SrCaScVO$_{6}$ (space group I$\bar{4}$)
functional: PET-MAD-S 1.6+D3(BJ) (machine-learned potential)
average volume per atom: 11.7 Å^3/atom

TiGeSi (space group Fdd2), (010) surface plane, film 10.8 angstroms in thickness
functional: PET-OMat-S (machine-learned potential)
surface energy per unit area: 1.50 J m-2

ScSbSe$_{2}$Te (space group R3m), 2D sheet, 2 ML
functional: DFT (LDA)
remark: doubtful
ionization potential (IP): 5.84 eV

CoPtSi$_{4}$ (space group P4/mmm), (101) surface plane, film 9.6 angstroms in thickness
functional: DFT (LDA)
density of states within about 0.2 eV of the Fermi energy: 0.206 states/eV per atom

HgPb$_{2}$Sn (space group Cm), (010) surface plane, film 5.1 angstroms in thickness
functional: PET-OMAD-S (machine-learned potential)
remark: doubtful
surface energy per unit area: 0.32 J m-2

BiSb$_{3}$Se$_{3}$Te$_{3}$ (space group Cm), (010) surface plane, film 8.3 angstroms in thickness
functional: DFT-r2SCAN
ionization potential (IP): 5.12 eV

ferroelectric orthorhombic zirconium dioxide, (100) surface plane, film 10.6 angstroms in thickness
functional: AM05
remark: doubtful: it includes the strain energy of another functional's geometry
surface energy per unit area: 1.42 J m-2
lab value: ZrO2 (amorphous): mean surface energy = 0.7 J/m² (surface enthalpy, derived from calorimetric data)

MnVCS (space group P3m1)
functional: DFT-PBEsol
density of states within about 0.4 eV of the Fermi energy: 0.739 states/eV per atom
degree of spin polarisation around E$_{F}$: 8.64 %
maximum local spin moment: 1.908 μ_B

L10 NiPd (space group P4/mmm), (110) surface, 9.6 Å film
functional: DFT-PBE
surface energy per unit area: 1.69 J m-2

GaAlO$_{3}$ (space group R3c), neutral Al antisite on the Ga site, 40-atom cell, μ$_{i}$ = μ$_{i}$(pure element)
functional: vdW-DF-C09
remark: doubtful: it includes the strain energy of another functional's geometry
ΔE$_{f}$: -3.01 eV

zincblende boron phosphide
functional: DFT-PBE
one-third of the trace of the high-frequency dielectric tensor: 9.128
polarization-averaged long-wavelength refractive index: 3.021
refractive index difference n$_{e}$ − n$_{o}$: 0.000
lab value: electronic permittivity = 7.8 (300 K), refractive index = 3.251 (at 500 nm, 298 K)

copper (Cu), (111) surface plane, film 12.4 angstroms in thickness
functional: MACE-MPA-0 (machine-learned potential)
surface energy per unit area: 1.23 J m-2
lab value: Cu (Fm-3m): mean surface energy = 1.725 J/m²

CsCl, (110) film, about 8 Å thick
functional: PBE0@PBE
electron affinity (EA): 0.49 eV

Pd3PtTe4, (10-10) film, about 7 Å thick
functional: DFT-PBEsol
calculated electronic band gap: 0.00 eV

1T-platinum diselenide (space group P$\bar{3}$m1), Sb incorporated on the Se sublattice, 1/18 substitution
functional: PBE+D3(BJ)
substitution energy E$_{sub}$: -0.07 eV

Ge2Bi2Se5 (space group P-3m1), sheet, 1 layer
functional: DFT (LDA)
remark: doubtful: it includes the strain energy of another functional's geometry
E$_{f}$: -0.27 eV atom⁻¹

ScCu$_{2}$N$_{2}$I (space group P$\bar{6}$m2), neutral missing Cu atom, 24-atom cell, μ$_{i}$ = μ$_{i}$(pure element)
functional: LAK
remark: doubtful: it includes the strain energy of another functional's geometry
ΔE$_{f}$: 0.91 eV

ordered Sn$_{0.5}$Ge$_{0.5}$O$_{2}$ (space group Cmmm)
functional: DFT-HSE06
calculated electronic band gap: 3.23 eV

CSi$_{3}$ (space group R$\bar{3}$m), H incorporated on the C sublattice, 1/8 substitution
functional: DFT-r2SCAN
a: 3.365 Å
lattice constant c: 35.15 Å
average distance from the dopant site to its 4 nearest neighbors: 2.079 Å
volume change per atom: -2.126 %

columbite-type stannic oxide, In incorporated on the Sn sublattice, 1/8 substitution
functional: DFT-r2SCAN
substitution energy E$_{sub}$: 2.45 eV

LiNO3 (space group R-3c)
functional: rSCAN
remark: doubtful: it includes the strain energy of another functional's geometry
E$_{f}$: -1.03 eV atom⁻¹
lab value: formation enthalpy = -483.2 kJ/mol (hexagonal, 298 K)

ScCu2InO4 (space group P-3m1)
functional: DFT (LDA)
remark: doubtful
one-third of the trace of the high-frequency dielectric tensor: 5.738

ordered Nb$_{0.5}$Ta$_{0.5}$C (space group P4/mmm), (110) surface plane, film 9.0 angstroms in thickness
functional: DFT-PBE
mean distance to the closest neighbouring atom: 2.142 Å
film thickness measured between the outermost atomic centers: 6.814 Å
minimum distance between any two atoms: 2.052 Å

WVS2Se2 (space group P3m1), point defect P_S (next to 3 V), 25% P
functional: DFT (LDA)
remark: doubtful: the smearing may have much effect on the result
degree of spin polarisation around E$_{F}$: -1.57 %
net spin magnetic moment per cell: 0.293 μ_B
maximum local spin moment: 0.258 μ_B

MgMnS$_{2}$ (space group Cm), (010) surface plane, film 5.5 angstroms in thickness
functional: DFT-HSE06
remark: not the ground state
ionization potential (IP): 5.45 eV

ScAl$_{2}$InN$_{4}$ (space group Cm)
functional: DFT-PBE
average volume per atom: 10.5 Å^3/atom

molybdenum phosphide (MoP) (space group P6$_{3}$/mmc)
functional: DFT-PBE
remark: doubtful: it includes the strain energy of another functional's geometry
E$_{f}$: -0.61 eV atom⁻¹

ordered NiGe$_{0.5}$Si$_{0.5}$ (space group Pmn2$_{1}$), (100) surface plane, film 6.7 angstroms in thickness
functional: DFT (LDA)
density of states within about 0.2 eV of the Fermi energy: 0.435 states/eV per atom

CdZnSSe (space group R3m), (11-20) surface, 8.1 Å film
functional: PBE+D3(BJ)
ionization potential (IP): 5.89 eV

PbGe$_{4}$C$_{5}$ (space group R3m)
functional: DFT-HSE06
calculated electronic band gap: 1.44 eV

Ga$_{3}$AsSb$_{2}$ (space group I$\bar{4}$m2), neutral Sb antisite on the Ga site (next to 4 Sb), 30-atom cell, μ$_{i}$ = μ$_{i}$(pure element)
functional: DFT (LDA)
remark: doubtful: it includes the strain energy of another functional's geometry
ΔE$_{f}$: 1.71 eV

indium(III) nitride (InN), (10$\bar{1}$0) surface plane, film 12.3 angstroms in thickness
functional: DFT-PBE
electron affinity (EA): 4.88 eV
lab value: InN (P63mc): electron affinity = 5.8 eV (approximate)